Simulation summary

Task: estimate the rev-vdW-DF2 result for free-standing 2H-MoS₂ monolayer with Pd at the Mo site (remark: such values missed their lab check).
Answer: transition level above valence band (0/-1) 1.21 eV, transition level below conduction band (0/-1) 0.52 eV, transition level relative to the vacuum level (0/-1) -4.95 eV, transition level above valence band (-1/-2) 2.29 eV, transition level below conduction band (-1/-2) -0.56 eV and transition level relative to the vacuum level (-1/-2) -3.87 eV

Q: What does r2SCAN+rVV10 give for Ca/Hf co-substituted wurtzite GaN with cation-site fractions of 16.7% Ca and 16.7% Hf ((0001) film, εxx = εyy = 0%, single SQS cell (Ga₃₂Ca₈Hf₈N₄₈), single ferroelectric domain) (remark: this method missed its lab check)?
A: The piezoelectric constant d33,f of a clamped film (along its normal) is 6.39 pm/V.

Task: estimate the r2SCAN+rVV10//rev-vdW-DF2 result for CH₃CC on Al/Ni-terminated NiAl(110) with 12.8 preadsorbed Al atoms/nm² (0.94 nm² of surface per periodic cell) (remark: the same calculation in rev-vdW-DF2 missed its lab check on clean surfaces).
Answer: formation energy (against CH4(g) and H2(g)) 4.31 eV and change in adsorption energy from the clean surface (positive if weaker) 0.51 eV

Q: What does ωB97M-V//ωB97X-D3(BJ) give for the product complex of the gas-phase reaction RuCp2 + SiCl(OSiH3)3 → RuCpCl + Si(OSiH3)3(cyclo[CHCHCHCHCH]) (singlet; second reactant: a molecular model of a chloride; surface modeled: silica) (remark: not checked against measurements)?
A: The enthalpy at 298 K relative to the separated reactants is 118.9 kJ/mol.

Task: estimate the optB86b-vdW result for a 4-layer stack of InSe in AbbA BccB CbbC BccB stacking (atomic planes listed from the bottom, A/B/C for anions and a/b/c for cations) (remark: not checked against measurements).
Answer: valence band maximum relative to the vacuum above -5.631 eV and conduction band minimum relative to the vacuum above -4.935 eV

Q: What does optB88-vdW//rev-vdW-DF2 give for the ruthenium (0001) surface with adsorbed NO (1.02 nm² of surface per periodic cell)?
A: The mean adsorption energy per adsorbate (negative if bound) (1.0 per nm²) is -2.79 eV, the mean adsorption energy per adsorbate (negative if bound) (3.9 per nm²) is -2.71 eV, the mean adsorption energy per adsorbate (negative if bound) (7.9 per nm²) is -2.63 eV, the mean adsorption energy per adsorbate (negative if bound) (9.8 per nm²) is -2.60 eV, the mean adsorption energy per adsorbate (negative if bound) (11.8 per nm²) is -2.58 eV and the mean adsorption energy per adsorbate (negative if bound) (13.8 per nm²) is -2.41 eV.

Q: What does HSE06 (relaxed in HSE06) give for Cl_O in amorphous In-Ga-Zn-O (In:Ga:Zn = 3:2:1) (nearest neighbors of the original O atom: Ga (1.88 Å), Zn (1.98 Å), In (2.36 Å), In (2.58 Å)) (remark: a learned potential made the glass; not checked against measurements; one site in one model; includes a lasting rearrangement of the glass)?
A: The transition level below conduction band (+1/-1) is -0.75 eV.

Q: What does LDA give for zirconium-doped wurtzite Al₀.₇₅Sc₀.₂₅N (12.5% of the cation sites) with 4.17% compensating cation vacancies (zero external stress, random alloy modelled by one Al₂₈Sc₁₂Zr₆N₄₈ SQS, no domain walls) (remark: the same calculation in r2SCAN+rVV10 missed its lab check)?
A: The piezoelectric constant d33 is 37.6 pm/V, the piezoelectric constant d31 is -12.8 pm/V, the piezoelectric constant d15 is -1.7 pm/V and the piezoelectric constant d33,f of a clamped film (along c) is 18.79 pm/V.

Task: estimate the rev-vdW-DF2 result for substitutional Br at the Nb site 3.3 Å below the Si-terminated NbSi₂(101̄2) surface (off-site relaxation of Br) (remark: this method missed its lab check on pure metals; a host atom moved far off its site; metastable, as a structure with a displaced host atom lies over 1 eV lower; reference state: a host atom moved far off its site).
Answer: segregation energy (from the like site 4.1 Å deep, negative if this site is favored) -0.40 eV

Q: What does r2SCAN+rVV10 give for NH₃ on the 2×1 reconstructed Si(100) surface terminated by one Cl per dimer atom (adsorbed without dissociation, 0.85/nm²)?
A: The net Bader charge on the adsorbate is 0.02 e and the vacuum level shift on adsorption is -0.33 eV.

Q: What does r2SCAN give for W on Ga's site in wurtzite GaN (P63mc) (net spin 1 μB at charge +2 and 2 μB at charge +1) (remark: such values missed their lab check)?
A: The emission width at 0 K (hole capture at charge +1) is 0.44 eV.

Q: What does r2SCAN+rVV10 give for a free-standing (101) film of 4 cation layers cut from polar orthorhombic (Pca21) HfO2 (polar axis c, with 3 H2O taken up on each face and 1 × (H⁺ taken off on the positive face and H⁺ added on the negative face) per 36 Å² cell) (remark: not checked against measurements)?
A: The polar displacement in the film's middle as a share of the bulk's (along the bulk's direction) is 106 %, the polar displacement of the cations relative to the anions in the film's middle (in-plane magnitude) is 0.208 Å and the polar displacement of the cations relative to the anions in the film's middle (toward the positive face) is 0.222 Å.

Q: What does r2SCAN+rVV10 give for the reaction N-H* + AlMe2(OiPr) → N-AlMe(OiPr)* + CH4 (first ligand exchange) on AlN(101̄0), outermost Al atoms each bonded to one NH₂, outermost N atoms each bonded to one H (cell cross-section 0.93 nm² parallel to the surface)?
A: The zero-point correction to the adsorption energy before reaction is 0.03 eV.

Task: estimate the r2SCAN+rVV10//rev-vdW-DF2 result for C₂H₄ on the Si-terminated IrSi(011) surface (axes b < a < c) (remark: the same calculation in rev-vdW-DF2 missed its lab check).
Answer: adsorption energy (negative if bound) -1.43 eV and formation energy (against CH4(g) and H2(g)) 1.18 eV

Q: What does transition-state theory on optB88-vdW//r2SCAN+rVV10 give for the reaction N-H* + Hf(OtBu)4 → N-Hf(OtBu)3* + tBuOH (Hf(OtBu)4 = tetrakis(tert-butoxo)hafnium) at a full inhibitor layer of acetylacetone (enol) (bound by Hacac + NH2* → C5H7O2* + NH3; 3.4 per nm²) on a-Si₃N₄ with 4.3 NH₂/nm² and 4.3 NH/nm² (at a gas pressure of 10 Pa, in a 1.16 nm² simulation cell) (remark: not checked against measurements; crowded by its periodic images; from a constrained structure, not a true saddle; its edge-sharing tetrahedra may be unusually reactive; one patch of a glass that a learned potential made; other bonds change too; the final products' energy is unknown; the slab has a lower form; with estimated vibrations)?
A: The log10 of the net rate per site in s⁻¹, ignoring competing reactions (150 °C) is -87.2, the log10 of the net rate per site in s⁻¹, ignoring competing reactions (250 °C) is -71.9 and the log10 of the net rate per site in s⁻¹, ignoring competing reactions (350 °C) is -61.5.

Q: What does HISS give for an As DB with one Al, one Ga and one In back bond near the Al₂O₃/As-terminated In₀.₅Ga₀.₅As(001) interface (1.0 Å into the In0.5Ga0.5As from interface 2, the lower As-terminated (001) face of In0.5Ga0.5As against Al2O3, total charge 0, reaction: As-H + H2O → As-OH + H2) (remark: one path at one site in one model; an end point may not be fully relaxed; more than one step, with one saddle converged; not checked against measurements)?
A: The reverse barrier is 0.03 eV.